DFT (r2SCAN) gives Co_{i} migration in TiSi (titanium monosilicide) in Pnma (b < c < a) (remark: not checked against measurements) an activation energy for migration in the [010] direction of 1.85 eV, a 3D migration barrier of 2.13 eV and a solution energy at the highest saddle point, relative to bulk Co of 3.59 eV.
RPBE gives the chromium–vacancy pair moving on the tantalum sublattice in θ-tantalum mononitride in P-6m2 (path: the lowest for long-range travel within one plane) (remark: not checked against measurements) a migration barrier Em of 3.13 eV, an activation volume for migration (positive when the barrier increases with pressure) of 3.4 Å^3, a ∂Em/∂ε_biax in the (001) plane, tensile strain positive of -129 meV/%, a (∂Em/∂ε)_min over orientations, uniaxial stress along [100], tension positive of -102 meV/% and a (∂Em/∂ε)_max over orientations, uniaxial stress along [100], tension positive of 66 meV/%.